DFT results

When orthorhombic Cr₂ClF₅ (Pmn2₁, No. 31) is calculated with r²SCAN+U, the volumetric mass density is 3.70 g/cm^3 and the formation energy ΔEcp relative to the most competing phases is 81 meV per atom.
We ran r²SCAN+rVV10 on tetragonal K₂NiO₂ (I4/mmm, No. 139) and found that its bulk modulus B is 37 GPa.
We ran r²SCAN on CaBe2N2 (I4/mcm) and found that its volumetric mass density is 2.69 g/cm^3, its formation energy ΔEcp relative to the most competing phases is 21 meV per atom and its cohesion energy is 5.10 eV atom⁻¹.
We ran r²SCAN with spin-orbit coupling on rhombohedral LiSnF₃ (R3m, No. 160) and found that its overall proportion of CBM spin polarization along one axis from r2SCAN is 41 % and its valley splitting energy at the top of the valence band with the r2SCAN meta-GGA is 0.000 meV.
We ran r²SCAN on rhombohedral CsAgF₆ (R3̄m, No. 166) and found that its E_f is -1.53 eV atom⁻¹.
When BaPtTe (P63/mmc) is calculated with r²SCAN, the volumetric mass density is 8.72 g/cm^3, the cohesion energy is 4.62 eV atom⁻¹ and the DOS(EF) is 0.075 per eV per atom.
We ran r²SCAN+rVV10 on orthorhombic CuAsSe (Pnma, No. 62) and found that its E_f is -0.16 eV atom⁻¹.
When hexagonal TaPtSi (P6̄2m, No. 189) is calculated with r²SCAN, the E_f is -0.71 eV atom⁻¹.